C4H10F4GeS2 in P21/c, at 1.5 GPa
functional: MS0
remark: doubtful
electron effective mass m*: 3.42 m_e